First-principles data

When the reaction SiF* + H* → HF* + Si* on Mo(110) is calculated with RPBE//rev-vdW-DF2 (remark: not checked against measurements), the ΔEr (each adsorbed species calculated separately) is 1.90 eV.